DFT results

Calculations on a (101)-oriented surface of Ti3Rh2Pd (P4/mmm, #123) (11.2 Å film) with DFT-HSE06 yield a theoretical band gap of 0.00 eV.